Calculated properties

Within PBE0-D3(BJ) on r²SCAN+rVV10 geometries, one Ne atom in amorphous Sc2O3 (at one cell's lowest site, centred 2.47 Å from the nearest atom of the undisturbed glass, closest contact Ne to O 2.54 Å) (remark: not checked against measurements; a learned potential made the glass) is found to have an E(host + dissolved gas) − E(host) − E(free gas) of 0.52 eV. Within r²SCAN molecular dynamics, one impact of a neutral 50 eV Ar atom on rearranged form of amorphous SiO2 with F (incident at 30° from the normal, on a line that passes 1.22 Å from F at the top and 0.88 Å from O 3.1 Å below the top, slab at 0 K, depths below the host's highest atom, negative above it) (remark: one trajectory, not a mean; a learned potential made the glass) is found to have a projectile kinetic energy at 199 fs of 4.44 eV. An unsupported (11-20) film with a thickness of 0.43 nm, made of Al3Ir (P6_3/mmc) (2-atomic-layer film with current flowing along [0001] at 300 K) was studied in DFT-r2SCAN (remark: not checked against measurements), where its ballistic conductance per unit width equals 3.09 G₀/nm, its ballistic conductance per unit cross-sectional area equals 0.560 ×10¹⁵ S/m², its conductance per unit cross section relative to bulk in the ballistic limit equals 1.68 and its fraction of bulk conductivity at the same constant scattering time equals 1.72. gaseous GeHF2Cl (name: chlorodifluorogermane) was studied in G0W0@ωB97X-D3(BJ)//ωB97X-D3(BJ), where its binding energy of occupied level 1 counted down from the HOMO, degenerate levels counted once equals 12.9 eV, its binding energy of occupied level 2 counted down from the HOMO, degenerate levels counted once equals 13.0 eV, its binding energy of occupied level 3 counted down from the HOMO, degenerate levels counted once equals 13.9 eV, its binding energy of occupied level 4 counted down from the HOMO, degenerate levels counted once equals 15.2 eV, its binding energy of occupied level 5 counted down from the HOMO, degenerate levels counted once equals 15.2 eV and its binding energy of occupied level 6 counted down from the HOMO, degenerate levels counted once equals 15.5 eV. Within DFT-r2SCAN, Ru (Fm-3m) (compressive loading in the [100] direction, uniaxial stress state) (remark: run without spin, though a magnetic state lies lower at the highest stress; past the first instability in r2SCAN) is found to have a (V − V0)/V0 at 10% strain in compression of -2.9 %, a (V − V0)/V0 at 12% strain in compression of -3.2 %, a (V − V0)/V0 at 14% strain in compression of -2.9 %, a (V − V0)/V0 at 14.5% strain in compression of -2.8 %, a (V − V0)/V0 at 15% strain in compression of -2.7 % and a (V − V0)/V0 at 15.5% strain in compression of -2.6 %. Within RPBE//rev-vdW-DF2, the reaction N2O* → N2* + O* on Ir(111) precovered with 7.8 Cl per nm² (1.03 nm² cell) (remark: the layer rearranges into a higher form than its reference, and a lower one may exist; the search may have missed a lower arrangement of the layer; it binds differently on the clean surface) is found to have a TS energy shift, covered minus clean surface, gas-referenced of 1.18 eV. Within DFT-HSE06, the oxygen-oxygen pair (O_N–O_N) in wurtzite AlN (P6_3mc) (charge -1, spin 1/2, about C1 symmetry, nucleus: O with 3 Al at 1.80 to 1.91 Å, part of the defect, 1.91 Å from the atom with the most spin) (remark: this charge is never the stable one) is found to have a principal component of A(¹⁷O) with the smallest absolute value of -2.94 MHz, an intermediate-magnitude principal value of the ¹⁷O hyperfine tensor of -5.31 MHz, a ¹⁷O HFC principal value Aii (greatest in magnitude) of -19.9 MHz and a core spin-polarisation contribution to A_iso(¹⁷O) of 2.68 MHz. Within r²SCAN+rVV10, a freestanding (001)-oriented ZrO2 thin film 5 cation layers thick, cut from the ferroelectric orthorhombic Pca2_1 phase (bare slab, polar direction along c, face labels follow the polarization of the bulk-truncated structure) (remark: not checked against measurements; the film left that phase as it relaxed, and what it became depends on the search) is found to have a surface excess energy per unit area relative to the parent crystal, averaged over both sides of 1.812 J m-2, a ΔE_tot w.r.t. the bulk P21/c phase of 638.4 meV per cation and a vacuum level step across the film (positive-polarization side minus negative-polarization side) of -0.04 eV. Within r²SCAN+rVV10 on rescaled rev-vdW-DF2 geometries, S in place of one Ti atom 2.8 Å below the Si/Ti-terminated C54-TiSi2(131) surface (axes a < b < c, S relaxes off the site) (remark: the same calculation in rev-vdW-DF2 missed its lab check on pure metals; metastable, as a structure with a displaced host atom lies lower) is found to have a formation energy of substitutional S on the Ti site relative to H2S(g) − H2(g) and Ti(s) of 3.91 eV and an E_segr from a like site at 4.6 Å depth to this site (negative if exothermic) of 0.11 eV. Within DFT-r2SCAN, an O atom (bonded to 1 Ga and 3 Zn; 2.62 Å from the defect) at interstitial H (charge -1; as a hydroxyl; nearest metals Zn at 2.3 Å, Zn at 2.4 Å, Zn at 2.5 Å, Ga at 2.5 Å and Zn at 2.7 Å) in amorphous Ga-Zn oxide (Ga:Zn = 1:5) (remark: not checked against measurements; a learned potential made the glass; metals trap two of the electrons, and in HSE06 such forms are almost never as stable as charge +1; includes a lasting rearrangement of the glass; without the cell's charged background, about 0.2 eV higher per unit of positive charge; with the core hole its sign may differ) is found to have an initial-state chemical shift of the O 1s binding energy from its mean in the defect-free film of 0.17 eV and a defect-induced initial-state shift in the O 1s binding energy of the same atom of -0.19 eV. Within transition-state theory with Eckart tunneling on PBE0-D3(BJ)//ωB97X-D3(BJ), the gas-phase ligand exchange Co(acac)2 + SiH(CH3)3 → CoH(acac) + Si(CH3)3(OC(CH3)(CHC(CH3)(O))) (acac: acetylacetonate) (remark: not checked against measurements) is found to have a log10 of the high-pressure-limit rate constant (cm³ molecule⁻¹ s⁻¹) at 100 °C of -28.4, a log10 of the high-pressure-limit rate constant (cm³ molecule⁻¹ s⁻¹) at 200 °C of -25.7, a log10 of the high-pressure-limit rate constant (cm³ molecule⁻¹ s⁻¹) at 300 °C of -23.8 and a log10 of the high-pressure-limit rate constant (cm³ molecule⁻¹ s⁻¹) at 400 °C of -22.6. A neutral N atom on As's site in clean InAs(110) surface (1.57 nm² surface cell) was studied in RPBE//r²SCAN+rVV10 (remark: r2SCAN+rVV10 missed its lab check), where its ΔE_seg from layer 6 to the surface layer, negative when the atom prefers the surface layer equals 0.13 eV, its E(layer 2) − E(layer 6) equals -0.19 eV, its segregation energy, 6th atomic layer → 3rd atomic layer (negative = favourable) equals 0.11 eV and its energy change on moving the atom from the sixth to the fourth layer equals -0.04 eV. gaseous ZrF3(NMe2) (name: (dimethylamido)trifluorozirconium) was studied in CCSD(T)//ωB97X-D3(BJ) (remark: not checked against measurements), where its vertical ionisation energy (VIE) equals 9.26 eV, its first adiabatic ionization energy equals 8.59 eV, its AEA equals 0.25 eV and its E(neutral) − E(anion) at the anion's equilibrium geometry equals 1.46 eV. Mo on Si's site in 3C-SiC (F-43m) (net spin 0 μB at charge +2 and 1 μB at charge +1) was studied in DFT-HSE06, where its charge-state transition level (2+/+) referenced to the VBM equals 0.63 eV and its charge-state transition level (2+/+) under the CBM equals 1.60 eV. Within r²SCAN+rVV10, the reaction Y-O + HCl → Y-Cl + H-O of one molecule with one Y-O bond in Y2O3 (amorphous) (site picked for a low product: 2.27 Å bond, attacked Y coordinated by 7 O, leaving O coordinated by 4 Y at 93°, 123°, 133° to the bond) (remark: this method missed its lab check on reaction energies; a learned potential made the glass; other bonds change too; the search is unsure in glasses with a metal; the molecule falls apart with no barrier; the attacked bond doesn't fully break; includes a lasting rearrangement of the glass; includes a settling of the glass itself) is found to have a Gibbs energy of reaction ΔrG (25 °C, all partial pressures 1 bar) of -1.67 eV, a Gibbs energy of reaction ΔrG (400 °C, all partial pressures 1 bar) of -1.06 eV and a Gibbs energy of reaction ΔrG (900 °C, all partial pressures 1 bar) of -0.27 eV. The arsenic-hydrogen pair (As_C–H_i) in cubic diamond (C) (N↑ − N↓ equivalent to 0 μB at q = +2 and 1 μB at q = +1) was studied in DFT-HSE06 (remark: the pair isn't bound at some charges; such energies were too low in their lab check), where its vertical photoluminescence energy for electron capture at charge +2 equals 2.25 eV, its vertical photoionization energy for electron emission from charge state +1 equals 5.09 eV, its vertical transition energy for radiative hole capture, initial charge state +1 equals 0.20 eV and its vertical optical ionization energy, hole to the valence band, initial charge state +2 equals 3.05 eV. Within DLPNO-CCSD(T)/CBS//B3LYP-D4 plus ωB97M-V/SMD solvation with no outer waters and a literature proton hydration energy, [Ag(C5H7O2)(H2O)] = [Ag(C5H7O2)(OH)]⁻ + H⁺ in aqueous solution (ligand, in any protonation state: acetylacetonate) (remark: the same calculation in ωB97M-V/SMD missed its lab check; the method's mean absolute error on like measurements is 4.4 log units) is found to have a dissociation constant (pKa, 25 °C) of 13.0. An O atom (bonded to H and C; donating an H bond to O) of intact adsorbed acetylacetone (enol) on fluorinated wurtzite ZnO(10-10) slab, 11.9 F per nm² (0.75 nm⁻² coverage) was studied in r²SCAN+rVV10 (remark: the surface is metastable, as it has a lower form; at best metastable, as a reacted form is lower; a bond of the surface opens), where its O–H bond length equals 1.01 Å, its O–C bond length equals 1.32 Å, its H···O hydrogen-bond length (as donor) equals 1.60 Å and its height z (z = 0 at the top heavy atom of the adsorbate-free surface) equals 0.4 Å. Within r²SCAN+rVV10, NH2 adsorbed on bare Re(0001) (coverage 0.95 per nm², intact) is found to have a sum of the net atomic Bader charges over the adsorbate of -0.46 e, a change in work function on adsorption (ΔΦ) of -0.44 eV and an absolute Hirshfeld spin moment of the adsorbate of 0.00 μB. Platinum replacing boron (Pt_B) in BN (F-43m) was studied in G0W0@r²SCAN + r²SCAN relaxation energies (remark: not converged with the cell's size; spin-orbit coupling matters here, and is left out; less sure for a partly filled d or f shell; a charge may not be stable; an unsure finite-size correction; the host's gap may be too narrow; not checked against measurements), where its charge-state transition level (2-/3-) referenced to the VBM equals 6.16 eV. Within r²SCAN+rVV10, the reaction As-As + HF → As-F + H-As of one molecule with one As-As bond in As2Se3 (amorphous) (at one 2.57 Å bond picked for a low product, with the attacked As bonded to 2 Se and 1 As, and the leaving As to 2 Se and 1 As at angles of 97° and 98° to the bond) (remark: a learned potential made the glass; other bonds change too; a higher saddle may lie on the way) is found to have a zero-point energy (ZPE) contribution to the transition state energy, referenced to the isolated molecule and the empty glass of -0.06 eV. one Ge atom adsorbed on Si(111) with each topmost Si atom capped by a single F was studied in HSE06+D3(BJ)//r²SCAN+rVV10 (remark: not checked against measurements; the adatom is metastable, as it's lower once it enters or rearranges the surface; an idealized termination), where its energy change on adsorbing an isolated atom on the surface (negative if bound) equals -0.909 eV. interstitial O near the interface of amorphous Al2O3 on amorphous In3GaZn2O8 (2.3 Å into the amorphous Al2O3 from interface 1, bonded to 2 O at charge +2, bonded to 1 Al + 1 In + 1 Zn at charge -2) was studied in DFT-HSE06 (remark: one site in one model; its depth differs with its charge), where its net spin moment, q = +2 equals 0.00 μB, its shortest interatomic distance from the O atom to a bonded neighbor, O, charge state +2 equals 1.415 Å and its IAO charge on the oxygen atom (q = +2) equals 0.01 e. Within DFT-r2SCAN, an O atom (bonded to 2 In and 2 Zn; 2.71 Å from the defect) at an O vacancy with one H 3.6 Å away (charge -1; as H on metal; the missing O was bonded to 1 In and 3 Zn; the metals nearest to the vacant site are In at 2.0 Å, Zn at 2.1 Å, In at 2.4 Å, In at 2.6 Å and Zn at 3.1 Å) in a-InZnO (In:Zn = 1:1) (remark: such values missed their lab check; a learned potential made the glass; it may ionize in a larger cell; metals trap two of the electrons, and in HSE06 such forms are almost never as stable as charge +1) is found to have an electric quadrupole coupling constant C_Q of the O-17 nucleus of 3.76 MHz and an asymmetry ηQ of the quadrupole coupling tensor of 0.60.